formula, case, theory, remark, result
W in place of one Ti atom 4.6 Å below the Si/Ti-terminated C54-TiSi2(131) surface, axes a < b < c, r2SCAN+rVV10 on rescaled rev-vdW-DF2 geometries, the same calculation in rev-vdW-DF2 missed its lab check on pure metals, formation energy of substitutional W on the Ti site (referenced to the elemental solids) 0.61 eV
As in place of one Co atom 4.3 Å below the Co/Si-terminated CoSi(100) surface, -, rev-vdW-DF2, this method missed its lab check on pure metals; the clean slab may be magnetic, "substitution energy of As for Co (As referenced to gas-phase AsH₃ minus 3/2 H₂, Co to ferromagnetic bulk Co) 3.60 eV"
F_Mo defect 3.0 Å below the Mo(100) surface, off-site relaxation of F, RPBE on rescaled rev-vdW-DF2 geometries, the same calculation in rev-vdW-DF2 missed its lab check on pure metals, "E_f(F_Mo) vs. HF(g) − 0.5 H₂(g) and solid Mo 3.77 eV; impurity segregation energy, E(this site) − E(same site type 4.6 Å deep) -0.65 eV"
indium incorporated at one Si lattice site 2.5 Å beneath the Si-terminated (112) surface of WSi₂ (tetragonal), -, BEEF-vdW on rescaled rev-vdW-DF2 geometries, "the same calculation in rev-vdW-DF2 missed its lab check on pure metals; metastable, as a structure with a displaced host atom lies over 1 eV lower", "substitutional incorporation energy (In source: gaseous InH₃ minus 3/2 H₂, Si sink: crystalline Si) 0.83 eV; impurity segregation energy, E(this site) − E(same site type 4.4 Å deep) 0.25 eV"
single Sn-for-Co substitution 3.8 Å under the terminating Si plane of CoSi₂(111), -, RPBE on rescaled rev-vdW-DF2 geometries, "the same calculation in rev-vdW-DF2 missed its lab check on pure metals; the thin clean slab is slightly more stable with its upper planes slid; metastable, as a structure with a displaced host atom lies lower", "substitution energy (Sn taken from solid α-Sn, Co returned to ferromagnetic solid Co) 3.80 eV"
I replacing one Si atom at a depth of 3.5 Å in Ni-terminated δ-Ni₂Si(100), "indexed with b < a < c, I off-site after relaxation", RPBE on rescaled rev-vdW-DF2 geometries, the same calculation in rev-vdW-DF2 missed its lab check on pure metals; the clean slab may be magnetic; a host atom moved far off its site, E_f(I_Si) vs. HI(g) − 0.5 H₂(g) and solid Si 4.03 eV
Al-terminated RuAl(100) surface with one Al atom at 5.8 Å depth replaced by Si, -, rev-vdW-DF2, this method missed its lab check on pure metals, formation energy of substitutional Si on the Al site (referenced to the elemental solids) -0.36 eV
Ge-doped Rh(100) (one substitutional Ge in the topmost layer), -, BEEF-vdW on rescaled rev-vdW-DF2 geometries, the same calculation in rev-vdW-DF2 missed its lab check on pure metals, "formation energy of substitutional Ge on the Rh site (referenced to the elemental solids) -1.59 eV; impurity segregation energy, E(this site) − E(same site type 3.7 Å deep) -0.98 eV"